- near-interface V_Ga at Al2O3/Ga-terminated GaAs(001), site 0.1 Å inside GaAs from interface 1, where the upper (001) face of GaAs, terminated by cations, meets Al2O3, with 2 As and 3 O nearest neighbours: HSE06 (remark: one site in one model; a metastable level; includes a wider rearrangement of the stack; not converged with the cell's size; this method missed its lab check; includes rebonding) trap energy ET − Ev in GaAs band-edge reference, vertical transition 0 → -1 0.82 eV, relaxation energy after the vertical transition from charge 0 to -1 0.81 eV, configuration-coordinate difference ΔQ between the 0 and -1 charge states 31.2 amu^½ Å